Simulation summary

Task: estimate the r2SCAN result for a substitutional Cd impurity in Al [Fm-3m].
Answer: magnetic moment of Cd 0 μB, relaxation volume 6.9 Å³ and shortest Cd-Al distance 2.88 Å